First-principles data

According to r²SCAN+rVV10, a substrate-free HfO2 film with a thickness of 3 cation layers, cut parallel to the (010) plane of the polar Pca21 crystal (c as the polar axis, unpassivated) (remark: not checked against measurements; it may have no barrier to the lower form; only metastable) has an average M–O_2c bond length at the higher-vacuum-level surface of 2.05 angstrom, a mean Bader charge on O atoms coordinated to 2 cations on the higher-vacuum-level face of -1.28 e, an average M–O_3c bond length at the higher-vacuum-level surface of 2.10 angstrom and a mean Bader charge on O atoms coordinated to 3 cations on the higher-vacuum-level face of -1.29 e.
At the r²SCAN+rVV10 level, a free-standing (111) film of 5 cation layers cut from polar orthorhombic (Pca21) Hf0.5Zr0.5O2 (polar axis c, Hf and Zr in alternate planes, with 1 × (F⁻ added on the positive face and H⁺ added on the negative face) per 45 Å² cell) (remark: not checked against measurements) shows a ⟨dM–O⟩ for μ_2-O at the negative polar surface of 2.00 angstrom, an average partial charge (Bader) of O with cation coordination number 2 at the negative polar surface of -1.27 e, a ⟨dM–O⟩ for μ_3-O at the negative polar surface of 2.15 angstrom, an average partial charge (Bader) of O with cation coordination number 3 at the negative polar surface of -1.34 e, a ⟨dM–O⟩ for μ_4-O at the negative polar surface of 2.18 angstrom and an average partial charge (Bader) of O with cation coordination number 4 at the negative polar surface of -1.33 e.